{"formula": "K4BeAs2", "sg": "R-3m", "xc": "r2SCAN+rVV10", "worst-direction phonon thermal conductivity kph at 300 K (Boltzmann transport, r2SCAN) [W m⁻¹ K⁻¹]": 1.23, "mean fractional phonon linewidth at T = 300 K from r²SCAN Boltzmann transport calculations [%]": 3.2, "max-to-min anisotropy ratio of the phonon thermal conductivity at 300 K from r²SCAN BTE calculations": 1.19, "phonon mean free path at which the normalized cumulative κL reaches 0.5 (BTE with r2SCAN, T = 300 K) [nm]": 13.7, "isotopically pure average lattice thermal conductivity at 300 K (r2SCAN, BTE) [W m⁻¹ K⁻¹]": 1.39, "r2SCAN Boltzmann-transport lattice thermal conductivity κl along the best-conducting direction at 300 K [W m⁻¹ K⁻¹]": 1.46}
{"formula": "K4BeP2", "sg": "R-3m", "xc": "r2SCAN+rVV10", "worst-direction phonon thermal conductivity kph at 300 K (Boltzmann transport, r2SCAN) [W m⁻¹ K⁻¹]": 1.53, "mean fractional phonon linewidth at T = 300 K from r²SCAN Boltzmann transport calculations [%]": 4.0, "max-to-min anisotropy ratio of the phonon thermal conductivity at 300 K from r²SCAN BTE calculations": 1.14, "phonon mean free path at which the normalized cumulative κL reaches 0.5 (BTE with r2SCAN, T = 300 K) [nm]": 14.3, "isotopically pure average lattice thermal conductivity at 300 K (r2SCAN, BTE) [W m⁻¹ K⁻¹]": 1.68, "r2SCAN Boltzmann-transport lattice thermal conductivity κl along the best-conducting direction at 300 K [W m⁻¹ K⁻¹]": 1.75}